Computed values

1. 4H-SiC in P63mc, Sc on Si's site next to interstitial O, 4H polytype, charge -3, Cs symmetry, atom: the defect's O, with 3 Si and 1 Sc as neighbours: DFT-r2SCAN on-site IFC along the stiffest principal axis (rest of the lattice fixed) 26.5 eV/Å², second-largest eigenvalue of the single-atom Hessian (all other atoms frozen) 23.8 eV/Å², lowest eigenvalue of the single-atom Hessian (all other atoms frozen) 22.1 eV/Å²
2. fcc Cu Σ11 (332)[1-10] symmetric tilt GB with F at the boundary, substitutional solute on the Cu site, 0.83 atoms nm⁻²: PBEsol + Landauer transport (remark: the same calculation in r2SCAN missed its lab check on pure metals' clean boundaries; may not be converged) change in specific resistance relative to the clean grain boundary 0.088 fΩ m², area-specific resistance 0.270 fΩ m², mean electron reflection probability 23.3 %, G/A (Landauer) 0.8610 ×10¹⁵ S/m²